* trigonal Ti3Mo3Al2C4 (space group P-3m1): PBEsol (remark: doubtful: the average over energy may be far from the value at the Fermi level itself, and can even change the other way) density of states within about 0.4 eV of the Fermi level 0.441 states/eV per atom
* Sr2Pt5Cd5 (space group Amm2): r²SCAN+D3(BJ)+SOC density of states within about 0.4 eV of the Fermi level 0.399 states/eV per atom
* orthorhombic Nb3WSe8 (space group Cmmm), under 6 GPa pressure: rSCAN density of states within about 0.4 eV of the Fermi level 0.583 states/eV per atom
* D03 Fe3Ga, ISPIN = 1: LDA (VWN) density of states within about 0.4 eV of the Fermi level 2.038 states/eV per atom
* GdFeO3-type SrRuO3, uniaxial strain ε = -3% along [001]: PBE density of states within about 0.4 eV of the Fermi level 0.830 states/eV per atom
* cubic Mo2AgTe4 (space group Fd-3m), constrained to the Cr2AgTe4 lattice: PBE density of states within about 0.4 eV of the Fermi level 0.638 states/eV per atom, spin polarisation near the Fermi level 23.03 %, largest spin moment on one atom 2.039 μB
* monoclinic Zr6CB5 (space group C2/m), constrained to the Zr6CN5 lattice: PBE density of states within about 0.4 eV of the Fermi level 0.431 states/eV per atom
* Nb3MoS7Se (space group P3m1): PBE+D3(BJ) (remark: doubtful) density of states within about 0.4 eV of the Fermi level 0.536 states/eV per atom